amorphous Ti47La33Hf20 oxide | r2SCAN+rVV10 (remark: a learned potential made the glass) | material density: 5.805 g/cm^3 | elastic modulus: 96.6 GPa | average coordination number of the cations: 6.16 | average bond length: 2.185 Å | ΔE_form: -3.59 eV per atom
amorphous Fe39Co31B20Cr10 | DFT (r2SCAN) (remark: a learned potential made the glass) | material density: 7.578 g/cm^3 | ⟨CN⟩: 12.2 | average bond length: 2.459 Å | ΔE_form: 0.0582 eV per atom
glassy Zr0.7Ti0.3Ox | r2SCAN with HSE06's shift (remark: a learned potential made the glass) | calculated Tauc gap: 4.36 eV | refractive index at 633 nm: 2.269
glassy Zn0.52Ga0.28W0.2O1.54 | r2SCAN+rVV10 (remark: a learned potential made the glass) | material density: 5.701 g/cm^3 | elastic modulus: 71.3 GPa | average coordination number of the cations: 4.47 | average bond length: 1.922 Å | ΔE_form: -1.90 eV per atom
glassy La0.94Ti0.06O1.53 | DFT (r2SCAN) (remark: a learned potential made the glass) | static relative permittivity: 24.8
glassy silicon aluminum yttrium oxynitride (Al/(Si+Al+Y) = 0.13, Y/(Si+Al+Y) = 0.08, N/(N+O) = 0.35) | DFT (r2SCAN) (remark: a learned potential made the glass) | static relative permittivity: 7.21
glassy Te0.64Ge0.28Sb0.08 | r2SCAN with HSE06's shift (remark: a learned potential made the glass; this method failed a lab check: Tauc gap, between like materials) | calculated Tauc gap: 0.462 eV
glassy Se0.61Sb0.3P0.09 | DFT (r2SCAN) (remark: a learned potential made the glass) | static relative permittivity: 24.5